DFT results

PBEsol+SOC run on GaPdY₂ (space group P4/mmm) finished: mean density of states in a window of roughly ±0.2 eV centred on E_F = 0.569 states/eV per atom, average Fermi velocity = 4.143 10⁵ m/s
optB88-vdW run on BCCo₂In₂Ni₄ (space group I4/mmm), on the lattice of Ir2Ni4In2BC finished: mean density of states in a window of roughly ±0.2 eV centred on E_F = 0.639 states/eV per atom, spin polarization around the Fermi energy = -13.96 %, maximum local spin moment = 0.780 Bohr magnetons
r²SCAN+rVV10 run on InNi₂Sn (space group P4/mmm), on the lattice of PdNi2Sn finished: mean density of states in a window of roughly ±0.2 eV centred on E_F = 0.387 states/eV per atom, average Fermi velocity = 6.737 10⁵ m/s, maximum local spin moment = 0.000 Bohr magnetons
PBEsol run on Ge₂SiSn (space group P3m1), +1% biaxial strain in the (0001) plane finished: mean density of states in a window of roughly ±0.2 eV centred on E_F = 0.103 states/eV per atom, energy difference ΔE with respect to the unstrained lattice = 1.999 meV/atom, mean in-plane normal stress in the tension-positive convention = 1.413 GPa
LDA run on Al₃CuZn₂ (space group P3̄m1) finished: mean density of states in a window of roughly ±0.2 eV centred on E_F = 0.372 states/eV per atom
optB88-vdW run on GeLa₂Rh₃ (space group R3̄m), -4.5% biaxial strain in the (0001) plane, other dimensions held finished: mean density of states in a window of roughly ±0.2 eV centred on E_F = 0.525 states/eV per atom
HSE06 run on CoLaY (space group Immm), +1.6% uniaxial strain along [100] finished: mean density of states in a window of roughly ±0.2 eV centred on E_F = 0.640 states/eV per atom, energy difference ΔE with respect to the unstrained lattice = 1.447 meV/atom, σ (uniaxial, tension positive) = 1.142 GPa
r2SCAN run on Ni₆WZn (space group P4/mmm), +2% biaxial strain in the (001) plane, other dimensions held finished: mean density of states in a window of roughly ±0.2 eV centred on E_F = 0.280 states/eV per atom, energy difference ΔE with respect to the unstrained lattice = 13.45 meV/atom, mean in-plane normal stress in the tension-positive convention = 9.074 GPa